First-principles data

crystal & symmetry & theory & result \\
\hline
Br7 In3 Se1 & P3m1 & r2SCAN+rVV10 shifted to the HSE06 gap & RI at 589 nm (polarization ⊥ c) 2.24; refractive index at 589 nm for light polarized along c 2.20 \\
C6H14Cl5MoN2O2 & P-1 & r2SCAN+rVV10 shifted to the HSE06 gap & RI at 589 nm (vibration direction 26° from a) 1.75; n at 589 nm along the indicatrix axis 52° from the crystallographic c axis 1.79; RI at 589 nm (vibration direction 37° from b) 1.86 \\
LaPuCd2Sb2O2 & P4mm & r2SCAN shifted to the HSE06 gap & RI at 589 nm (polarization ⊥ c) 3.51; refractive index at 589 nm for light polarized along c 3.49 \\
I1 O3 Rb1 & Pmn2_1 & r2SCAN shifted to the HSE06 gap & index of refraction for a-polarized light (589 nm) 1.99; nb(589 nm) 1.93; refractive index at 589 nm for light polarized along c 1.86 \\
Sr3VN3 & Cmcm & r2SCAN shifted to the HSE06 gap & index of refraction for a-polarized light (589 nm) 2.63; nb(589 nm) 2.51; refractive index at 589 nm for light polarized along c 4.09 \\
As1 B1 Se4 & I-4 & r2SCAN+rVV10 shifted to the HSE06 gap & RI at 589 nm (polarization ⊥ c) 3.58; refractive index at 589 nm for light polarized along c 3.54 \\
Al4 Cd1 S1 Sb4 & R3m & r2SCAN+rVV10 shifted to the HSE06 gap & RI at 589 nm (polarization ⊥ c) 3.37; refractive index at 589 nm for light polarized along c 3.43 \\
C17H12BrF5N2 & P1 & r2SCAN+rVV10 shifted to the HSE06 gap & RI at 589 nm (vibration direction 19° from b) 1.60; n at 589 nm along the indicatrix axis 13° from the crystallographic c axis 1.83; RI at 589 nm (vibration direction 26° from a) 1.87 \\